Calculated properties

We ran r²SCAN+rVV10 with HSE06 band edges on interstitial La in La2S3 (Pnma) (in the growth that favours it most) (remark: further charges may be stable) and found that its defect formation energy E^f for a mid-gap Fermi level is 0.99 eV.

When a tin atom occupying a bismuth lattice site in half-Heusler yttrium palladium bismuthide (in the growth environment that most promotes this defect) is calculated with r²SCAN with HSE06 band edges (remark: Its formation energy is below zero at every Fermi level, so either the crystal takes up this defect in bulk, or a competing phase that would limit it isn't listed), the defect formation energy E^f for a mid-gap Fermi level is -0.43 eV.

When a silicon vacancy in FeSi-type ruthenium monosilicide (No. 198) (in the growth environment that most promotes this defect) is calculated with r²SCAN with HSE06 band edges (remark: further charges may be stable), the defect formation energy E^f for a mid-gap Fermi level is 1.66 eV.

When antisite tin on the germanium sublattice in Be2SnGeP4 (No. 82) (in the growth environment that most promotes this defect) is calculated with r²SCAN with HSE06 band edges, the defect formation energy E^f for a mid-gap Fermi level is 0.02 eV.